2H-YCuO₂ by LDA+U -> total (electronic + ionic) dielectric constant 9.6